Within DFT-HSE06, SrBiO₃ [R3] (remark: doubtful) is found to have an electron effective mass of 3.95 m0.

Within r2SCAN+D3(BJ), CdSn5O6 [Pm] is found to have a mean interlayer spacing ⟨d⟩ of 4.707 Å.